First-principles data

W2Mo4C5Si [P3m1, trigonal] was studied in r²SCAN+SOC, where its volume per atom equals 11.1 Å³/atom.

Within r2SCAN meta-GGA, Mo2Nb2CN3 [Pmm2] is found to have an electron-phonon mass enhancement parameter λ of 0.232 and a mean free path of electrons at room temperature of 11.58 nm.

Within r2SCAN meta-GGA, Zr2Ta2Pt [I4/mmm, tetragonal] is found to have a volume per atom of 19.0 Å³/atom.

Within r2SCAN meta-GGA, HfW3 [P4/mmm, tetragonal] is found to have an E_f of 0.11 eV per atom.